First-principles data

[r2SCAN meta-GGA] TaP in I41md, no. 109, neutral C interstitial, supercell size: 36 atoms, chemical potential limit: Ta-rich (remark: doubtful): formation energy = 3.33 eV